First-principles data

r²SCAN run on K4ZnAsP (R3m) finished: me* = 0.28 m_e
PBE+D3 run on Mg2CdZn3O6 (Cm, no. 8) finished: me* = 0.20 m_e
LDA run on ZrPtS2Se2 (Pm) finished: me* = 0.36 m_e
PBE+D3(BJ) run on ordered WS1.5Se0.5 (Cm, no. 8), nanosheet, 3 layers (remark: doubtful) finished: me* = 0.50 m_e